ScZrN in P3m1 | r2SCAN | unscreened plasma energy of free electrons: 2.83 eV | least unscreened plasma energy over polarisations: 1.82 eV | lowest plasmon: 14.46 eV | sunlight absorbed by an opaque piece: 53 % | daylight through a 10 nm film: 36 % | width of hyperbolic range: 0.00 eV
Mg2Pd5Te in Pbam | r2SCAN | unscreened plasma energy of free electrons: 3.88 eV | least unscreened plasma energy over polarisations: 3.76 eV | plasmonic quality −ε1/ε2 at 633 nm: 0.26 | sunlight absorbed by an opaque piece: 39 % | daylight through a 10 nm film: 25 % | width of hyperbolic range: 0.00 eV
BaEuPBr in R3m | r²SCAN+rVV10 | unscreened plasma energy of free electrons: 0.61 eV | least unscreened plasma energy over polarisations: 0.54 eV | lowest plasmon: 11.65 eV | sunlight absorbed by an opaque piece: 80 % | daylight through a 10 nm film: 70 % | width of hyperbolic range: 0.00 eV
TmMgGa in P-62m | r2SCAN | unscreened plasma energy of free electrons: 1.81 eV | least unscreened plasma energy over polarisations: 1.51 eV | lowest plasmon: 13.47 eV | plasmonic quality −ε1/ε2 at 633 nm: 0.09 | sunlight absorbed by an opaque piece: 39 % | daylight through a 10 nm film: 17 %